Calculated properties

Calculations on hexagonal GaTi4C3 (No. 194) with r²SCAN yield an absorption cross section per unit volume of a small sphere in water from 400 to 700 nm of 13 μm²/μm³ and an absorption cross section per unit volume of a small sphere in water from 700 to 1350 nm of 4.3 μm²/μm³.
With r²SCAN, we obtain for tetragonal AmTh4O10 (No. 139) an absorption cross section per unit volume of a small sphere in water from 400 to 700 nm of 1.5 μm²/μm³ and an absorption cross section per unit volume of a small sphere in water from 700 to 1350 nm of 1.4 μm²/μm³.
With r²SCAN, we obtain for tetragonal Au4PdBa2Ge3 (No. 115) an absorption cross section per unit volume of a small sphere in water from 400 to 700 nm of 20 μm²/μm³ and an absorption cross section per unit volume of a small sphere in water from 700 to 1350 nm of 8.3 μm²/μm³.
Calculations on monoclinic ZrSc2YAs4 (No. 10) with r²SCAN yield an absorption cross section per unit volume of a small sphere in water from 400 to 700 nm of 12 μm²/μm³ and an absorption cross section per unit volume of a small sphere in water from 700 to 1350 nm of 7.4 μm²/μm³.
With r²SCAN, we obtain for tetragonal Ru2VSc (No. 123) an absorption cross section per unit volume of a small sphere in water from 400 to 700 nm of 8.6 μm²/μm³ and an absorption cross section per unit volume of a small sphere in water from 700 to 1350 nm of 2.5 μm²/μm³.
Calculations on hexagonal Sc4C2SbTe (No. 187) with r²SCAN yield an absorption cross section per unit volume of a small sphere in water from 400 to 700 nm of 20 μm²/μm³ and an absorption cross section per unit volume of a small sphere in water from 700 to 1350 nm of 7.4 μm²/μm³.
Calculations on orthorhombic AuSi (No. 63) with r²SCAN yield an absorption cross section per unit volume of a small sphere in water from 400 to 700 nm of 8.4 μm²/μm³ and an absorption cross section per unit volume of a small sphere in water from 700 to 1350 nm of 2.6 μm²/μm³.
With r²SCAN, we obtain for Y3NiZn3Ge2 (P-62m) an absorption cross section per unit volume of a small sphere in water from 400 to 700 nm of 13 μm²/μm³ and an absorption cross section per unit volume of a small sphere in water from 700 to 1350 nm of 4.6 μm²/μm³.
Calculations on tetragonal Zn4Cu5Ni (No. 123) with r²SCAN yield an absorption cross section per unit volume of a small sphere in water from 400 to 700 nm of 28 μm²/μm³ and an absorption cross section per unit volume of a small sphere in water from 700 to 1350 nm of 2.1 μm²/μm³.
With r²SCAN, we obtain for Sc6Ru5Sn (Immm) an absorption cross section per unit volume of a small sphere in water from 400 to 700 nm of 15 μm²/μm³ and an absorption cross section per unit volume of a small sphere in water from 700 to 1350 nm of 6.2 μm²/μm³.
With r²SCAN, we obtain for tetragonal Pt3LaSb (No. 107) an absorption cross section per unit volume of a small sphere in water from 400 to 700 nm of 15 μm²/μm³ and an absorption cross section per unit volume of a small sphere in water from 700 to 1350 nm of 5.4 μm²/μm³.
With r²SCAN, we obtain for hexagonal PdTc3 (No. 194) an absorption cross section per unit volume of a small sphere in water from 400 to 700 nm of 5.6 μm²/μm³ and an absorption cross section per unit volume of a small sphere in water from 700 to 1350 nm of 2.5 μm²/μm³.
With r²SCAN, we obtain for tetragonal OsRuAcSi2 (No. 119) an absorption cross section per unit volume of a small sphere in water from 400 to 700 nm of 15 μm²/μm³ and an absorption cross section per unit volume of a small sphere in water from 700 to 1350 nm of 8.1 μm²/μm³.
With r²SCAN, we obtain for rhombohedral Mg9YSr2 (No. 166) an absorption cross section per unit volume of a small sphere in water from 400 to 700 nm of 20 μm²/μm³ and an absorption cross section per unit volume of a small sphere in water from 700 to 1350 nm of 5.1 μm²/μm³.
With r²SCAN, we obtain for NaRh2O4 (Pnma) an absorption cross section per unit volume of a small sphere in water from 400 to 700 nm of 7.8 μm²/μm³ and an absorption cross section per unit volume of a small sphere in water from 700 to 1350 nm of 6.6 μm²/μm³.
With r²SCAN, we obtain for tetragonal InMnSc2C (No. 123) an absorption cross section per unit volume of a small sphere in water from 400 to 700 nm of 14 μm²/μm³ and an absorption cross section per unit volume of a small sphere in water from 700 to 1350 nm of 5.8 μm²/μm³.
Calculations on tetragonal Au6ScSi2 (No. 123) with r²SCAN yield an absorption cross section per unit volume of a small sphere in water from 400 to 700 nm of 17 μm²/μm³ and an absorption cross section per unit volume of a small sphere in water from 700 to 1350 nm of 5.0 μm²/μm³.
With r²SCAN, we obtain for CuBe (Pm-3m) an absorption cross section per unit volume of a small sphere in water from 400 to 700 nm of 54 μm²/μm³ and an absorption cross section per unit volume of a small sphere in water from 700 to 1350 nm of 0.39 μm²/μm³.
Calculations on tetragonal CoNb4As (No. 124) with r²SCAN yield an absorption cross section per unit volume of a small sphere in water from 400 to 700 nm of 9.6 μm²/μm³ and an absorption cross section per unit volume of a small sphere in water from 700 to 1350 nm of 3.1 μm²/μm³.
Calculations on tetragonal Pd8Ta (No. 139) with r²SCAN yield an absorption cross section per unit volume of a small sphere in water from 400 to 700 nm of 11 μm²/μm³ and an absorption cross section per unit volume of a small sphere in water from 700 to 1350 nm of 4.4 μm²/μm³.
With r²SCAN, we obtain for monoclinic SnIr2P (No. 14) an absorption cross section per unit volume of a small sphere in water from 400 to 700 nm of 10 μm²/μm³ and an absorption cross section per unit volume of a small sphere in water from 700 to 1350 nm of 3.0 μm²/μm³.
Calculations on orthorhombic Cu6Pd6Ca (No. 71) with r²SCAN yield an absorption cross section per unit volume of a small sphere in water from 400 to 700 nm of 18 μm²/μm³ and an absorption cross section per unit volume of a small sphere in water from 700 to 1350 nm of 5.9 μm²/μm³.
With r²SCAN, we obtain for ScCu4Zn2Al (R-3m) an absorption cross section per unit volume of a small sphere in water from 400 to 700 nm of 17 μm²/μm³ and an absorption cross section per unit volume of a small sphere in water from 700 to 1350 nm of 5.4 μm²/μm³.
Calculations on monoclinic Sn3Pt7 (No. 12) with r²SCAN yield an absorption cross section per unit volume of a small sphere in water from 400 to 700 nm of 12 μm²/μm³ and an absorption cross section per unit volume of a small sphere in water from 700 to 1350 nm of 2.9 μm²/μm³.
With r²SCAN, we obtain for tetragonal MgDy2Ge2 (No. 127) an absorption cross section per unit volume of a small sphere in water from 400 to 700 nm of 11 μm²/μm³ and an absorption cross section per unit volume of a small sphere in water from 700 to 1350 nm of 4.9 μm²/μm³.
Calculations on tetragonal Cu6SrGe2 (No. 123) with r²SCAN yield an absorption cross section per unit volume of a small sphere in water from 400 to 700 nm of 22 μm²/μm³ and an absorption cross section per unit volume of a small sphere in water from 700 to 1350 nm of 6.1 μm²/μm³.
With r²SCAN, we obtain for Y3Pt2Ga4 (C2/m) an absorption cross section per unit volume of a small sphere in water from 400 to 700 nm of 19 μm²/μm³ and an absorption cross section per unit volume of a small sphere in water from 700 to 1350 nm of 4.4 μm²/μm³.
With r²SCAN, we obtain for cubic ZnLa2Si (No. 225) an absorption cross section per unit volume of a small sphere in water from 400 to 700 nm of 15 μm²/μm³ and an absorption cross section per unit volume of a small sphere in water from 700 to 1350 nm of 4.7 μm²/μm³.
Calculations on monoclinic ZnAg5 (No. 8) with r²SCAN yield an absorption cross section per unit volume of a small sphere in water from 400 to 700 nm of 24 μm²/μm³ and an absorption cross section per unit volume of a small sphere in water from 700 to 1350 nm of 1.4 μm²/μm³.
Calculations on PdBi3 (Im-3) with r2SCAN+rVV10 yield an absorption cross section per unit volume of a small sphere in water from 400 to 700 nm of 16 μm²/μm³ and an absorption cross section per unit volume of a small sphere in water from 700 to 1350 nm of 3.9 μm²/μm³.
Calculations on LaBi2Sb2 (Cmcm) with r2SCAN+rVV10 yield an absorption cross section per unit volume of a small sphere in water from 400 to 700 nm of 13 μm²/μm³ and an absorption cross section per unit volume of a small sphere in water from 700 to 1350 nm of 4.0 μm²/μm³.
With r²SCAN, we obtain for orthorhombic IrMg2BiO8 (No. 65) an absorption cross section per unit volume of a small sphere in water from 400 to 700 nm of 18 μm²/μm³ and an absorption cross section per unit volume of a small sphere in water from 700 to 1350 nm of 4.7 μm²/μm³.